Simulation summary

With r2SCAN0, we obtain for Sr2GeO4 (I4/mmm) a calculated largest eigenvalue gap in the neighborhood of the Fermi level of 5.795 eV and a calculated electronic gap between occupied and empty levels of 5.795 eV.
With HSE, we obtain for Al substituting for In in Na3Ca3InP4 (P63mc) (1 in 4) a calculated largest eigenvalue gap in the neighborhood of the Fermi level of 1.710 eV and a calculated electronic gap between occupied and empty levels of 1.710 eV.
With GW (G0W0 from HSE06), we obtain for ordered Sc0.5Al0.5N (R3m) a calculated largest eigenvalue gap in the neighborhood of the Fermi level of 4.068 eV and a calculated electronic gap between occupied and empty levels of 4.068 eV.
With HSE, we obtain for silicon at the germanium position in MgK2GeS4 (C2) (1 in 4) a calculated largest eigenvalue gap in the neighborhood of the Fermi level of 4.184 eV and a calculated electronic gap between occupied and empty levels of 4.184 eV.
Calculations on Li substituting for As (4-fold site) in Cd2GeAs4 (Pnma) (1 in 16) with optPBE-vdW (remark: doubtful) yield a calculated largest eigenvalue gap in the neighborhood of the Fermi level of 0.267 eV and a calculated electronic gap between occupied and empty levels of 0.267 eV.
With HSE, we obtain for a neutral arsenic vacancy defect (4-fold site) in Be4NaAs3 (P4/mmm) (64-atom cell) a calculated largest eigenvalue gap in the neighborhood of the Fermi level of 0.809 eV and a calculated electronic gap between occupied and empty levels of 0.000 eV.
With HSE, we obtain for Al3BP2As2 (Pmm2) a calculated largest eigenvalue gap in the neighborhood of the Fermi level of 1.418 eV and a calculated electronic gap between occupied and empty levels of 1.418 eV.
With r²SCAN, we obtain for S substituting for O (next to 2 Si) in Bi2Si3O9 (P63/m) (1 in 18) a calculated largest eigenvalue gap in the neighborhood of the Fermi level of 3.870 eV and a calculated electronic gap between occupied and empty levels of 3.870 eV.